Computed values

Calculations on substitutional vanadium on the zirconium site in monoclinic zirconium dioxide (charge -1, spin 1, about C1 symmetry, nucleus: Zr with 7 O at 2.08 to 2.27 Å, 3.42 Å from the atom with the most spin) with PBEsol on HSE06 geometries (remark: hardly checked against measurements for such a metal; the isotropic part lacks core polarization) yield a ⁹¹Zr dipolar hyperfine term T (A∥ = a_iso + 2T) of -0.29 MHz.

With DD-PBE0 on HSE06 geometries, we obtain for N on O's site next to Y on Zr's site in HfZrO4 [Pc] (polar orthorhombic phase, Hf and Zr in alternate (001) planes, charge +3, spin 1/2, on the O site with 1 Hf and 2 Zr at a mean 2.11 Å, about C1 symmetry, nucleus: Zr with 7 O at 2.07 to 2.36 Å, 3.2 Å from the atom with the most spin) (remark: the isotropic part lacks core polarization) a ⁹¹Zr dipolar hyperfine term T (A∥ = a_iso + 2T) of -3.00 MHz.